DFT results

According to PET-MAD-S 1.6 (machine-learned potential), the wurtzite zinc oxide (10-10) surface [P6₃mc, No. 186] (slab thickness = 5.7 Å) has a surface energy per unit area of 1.03 J/m2. According to DFT (PBEsol), the AgAl₃ (010) surface [R-3m, No. 166] (slab thickness = 4.3 Å) has a surface energy per unit area of 1.14 J/m2. At the rVV10 level, the (0001) surface of corundum-type In2O3 [R-3c] (4.9 Å film) (remark: doubtful: it includes the strain energy of another functional's geometry) shows a surface energy per unit area of 1.44 J/m2. At the MACE-MPA-0+D3(BJ) (machine-learned potential) level, the ordered Hf₀.₅Zr₀.₅O₂ (010) surface [P2₁/m, No. 11] (slab thickness = 7.2 Å) shows a surface energy per unit area of 1.28 J/m2. According to DFT-LDA, a (100)-oriented surface of titanium monosilicide (TiSi) [Cmmm, No. 65] (slab thickness = 3.7 Å) (remark: doubtful: it includes the strain energy of another functional's geometry) has a surface energy per unit area of 2.03 J/m2. According to WC, the (010) surface of PdAuSn8 [C222] (11.7 Å film) (remark: doubtful: it includes the strain energy of another functional's geometry) has a surface energy per unit area of 0.48 J/m2. According to PBE+D3(BJ), the Si₂CGe (11-20) surface [R3m, No. 160] (slab thickness = 5.1 Å) (remark: doubtful: it includes the strain energy of another functional's geometry) has a surface energy per unit area of 0.99 J/m2. At the r²SCAN+D3(BJ) level, the BeGePAs (11-20) surface [R3m, No. 160] (slab thickness = 9.4 Å) (remark: doubtful: it includes the strain energy of another functional's geometry) shows a surface energy per unit area of 1.05 J/m2. At the DFT (PBE) level, the InGa₂N₃ (010) surface [Imm2, No. 44] (slab thickness = 5.0 Å) shows a surface energy per unit area of 1.60 J/m2. According to DFT (PBEsol), the (100) surface of ScInN2 [C2/m] (20.6 Å film) has a surface energy per unit area of 1.03 J/m2. According to DFT (PBE), the (100) surface of monoclinic GaAlO3 [C2/m] (11.7 Å film) (remark: doubtful: it includes the strain energy of another functional's geometry) has a surface energy per unit area of 0.61 J/m2. According to PW91, the (001) surface of tetragonal WSi2 [I4/mmm] (11.7 Å film) (remark: doubtful: it includes the strain energy of another functional's geometry) has a surface energy per unit area of 2.44 J/m2. At the DFT (PBEsol) level, the TiWNi₄ (100) surface [C2/m, No. 12] (slab thickness = 11.6 Å) shows a surface energy per unit area of 2.91 J/m2. According to PBE+D3(BJ), the Ag₃Sb (100) surface [Pmmn, No. 59] (slab thickness = 4.8 Å) (remark: doubtful: it includes the strain energy of another functional's geometry) has a surface energy per unit area of 0.95 J/m2. At the DFT (PBE) level, the chalcopyrite zinc silicon phosphide (110) surface (slab thickness = 9.6 Å) shows a surface energy per unit area of 0.82 J/m2. At the DFT (PBEsol) level, the RuNiAl₂ (110) surface [P4/mmm, No. 123] (slab thickness = 12.6 Å) shows a surface energy per unit area of 2.21 J/m2.